formula & space group & theory & electron density of states mass [m_e] & effective density of conduction states at 300 K [per cm³] & distance to the next conduction band [eV] & hole mass [m_e] & hole density of states mass [m_e] & effective density of valence states at 300 K [per cm³] \\
\hline
Li2Sc(HPO4)(PO4) & P21 & r²SCAN & 12 & 1.1e+21 & 0.00 & 9.0 & 14 & 1.4e+21 \\
Rb2SnTe2Se & P-1 & r2SCAN+rVV10 & 2.1 & 7.6e+19 & 0.15 & 3.0 & 5.1 & 2.9e+20 \\
C11H11CdNO5 & P-1 & r2SCAN+rVV10 & 14 & 1.3e+21 & 0.23 & 12 & 10 & 8.5e+20 \\
C17H14FeO3 & P-1 & r2SCAN+rVV10 & 9.8 & 7.7e+20 & 0.16 & 19 & 11 & 9.7e+20 \\